SmFeO3 (Pnma)
functional: DFT-HSE06
remark: doubtful: the cells may differ in a second way, such as a distortion that only some of them made, so their differences needn't come from the stated change
magnetization M: 2.00 Bohr magnetons per atom
experiment: saturation moment per atom 0.0082 μB (orthoferrite, in a saturating field, weak ferromagnetic moment of canted antiferromagnet)

NbCoAl (Pnma), (010) surface, 3.9 Å film
functional: DFT-r2SCAN
surface energy σ: 2.22 J m-2

YCoSi (P4/nmm)
functional: DFT-PBEsol
density of states within about 0.4 eV of the Fermi energy: 0.882 states/eV per atom

SrMg2As2 (P-3m1), (11-20)-oriented surface, 17.6 Å thick film
functional: vdW-DF-cx
remark: doubtful: it includes the strain energy of another functional's geometry
surface energy σ: 1.01 J m-2

ZrPtAl (P-62c)
functional: TM
remark: doubtful: the average over energy may be far from the value at the Fermi level itself, and can even change the other way
density of states within about 0.4 eV of the Fermi energy: 0.465 states/eV per atom

La3Co3Ni3As5P (Cmme), two solute atoms near each other
functional: DFT (LDA)
density of states within about 0.4 eV of the Fermi energy: 0.614 states/eV per atom

Ni2AuAgPb4 (P2/m)
functional: DFT-PBEsol
calculated energy gap: 0.00 eV

K2Cu2SiC3 (I4mm)
functional: MS2
remark: doubtful: it includes the strain energy of another functional's geometry
energy of mixing ΔE_mix (reference states: KCuC2 and KCuSi2, both in space group P4/mmm): 152.0 meV per atom

Mn5Si3-type Y5Si3, zinc dopant on a silicon site, 1-in-12 replacement
functional: DFT-r2SCAN
density of states within about 0.4 eV of the Fermi energy: 0.625 states/eV per atom

BaMg2S3 (Immm), tellurium dopant on a sulfur site (6-fold site), 1-in-27 replacement
functional: PET-OMAD-S+D3(BJ) (machine-learned potential)
energy of substitution: 1.65 eV

K2PbSnAs2 (P3m1), (11-20)-oriented surface, 4.2 Å thick film
functional: DFT-HSE06
surface energy σ: 0.32 J m-2

Ta5Ti2C7 (R-3m)
functional: PET-OMat-S (machine-learned potential)
elastic constant C44: 206.6 GPa
νH: 0.247

ordered Sn0.4Ge0.2Si0.4 (P1), gallium dopant on a tin site (site 2 of 4), 1-in-12 replacement
functional: MS1
remark: doubtful: it includes the strain energy of another functional's geometry
energy of substitution: 0.12 eV

ordered AlSiTe0.25Se0.75 (Pm)
functional: rev-vdW-DF2
reciprocal of the direction-averaged inverse hole effective mass: 0.336 m0
VRH shear modulus G: 21.54 GPa
modulus of elasticity (Hill average): 53.78 GPa
frequency of the highest optical mode at Γ in the computed cell: 483.3 cm^-1
energy of mixing ΔE_mix (reference states: AlSiTe and AlSiSe, both in space group R-3m): 4.516 meV per atom
νH: 0.248

HfTi2O (Cmmm), (100)-oriented surface, 4.6 Å thick film
functional: DFT-PBEsol
density of states within about 0.2 eV of the Fermi energy: 1.186 states/eV per atom

BaCu (R-3m), (11-20)-oriented surface, 8.7 Å thick film
functional: DFT-PBEsol
surface energy σ: 0.58 J m-2

Pd2Bi (P-62m), silver dopant on a palladium site (13-fold site), 1-in-18 replacement
functional: SG4
density of states within about 0.4 eV of the Fermi energy: 0.501 states/eV per atom

BeZn4S5 (I-4m2), (100)-oriented surface, 7.4 Å thick film
functional: mBEEF
remark: doubtful: it includes the strain energy of another functional's geometry
surface energy σ: 0.45 J m-2

CaLa2ZrO6 (P21/c), (010)-oriented surface, 6.0 Å thick film
functional: DFT-HSE06
calculated direct gap Eg,dir: 4.511 eV

ZrAuZn2 (F-43m), (110)-oriented surface, 11.4 Å thick film
functional: DFT-PBEsol
surface energy σ: 1.38 J m-2

La2NiCuO6 (R-3)
functional: PET-OMat-S (machine-learned potential)
remark: without LO-TO splitting
highest optical phonon frequency at Γ: 540 cm^-1

MgScInS4 (Imma), chlorine dopant on a sulfur site (next to 1 In, 1 Mg and 2 Sc), 1-in-16 replacement
functional: BLYP
remark: doubtful: it includes the strain energy of another functional's geometry
energy of substitution: -0.24 eV

ordered InP0.5As0.5 (P-6m2), (11-20)-oriented surface, 3.9 Å thick film
functional: DFT-PBEsol
surface energy σ: 0.37 J m-2

La6NiSn2 (P31m), neutral Sn vacancy, 27-atom cell
functional: DFT-r2SCAN
remark: doubtful: the cells may differ in a second way, such as a distortion that only some of them made, so their differences needn't come from the stated change
mean radial displacement of the defect's first coordination shell (positive outward): 0.001 Å
greatest distance moved by any host atom: 0.576 Å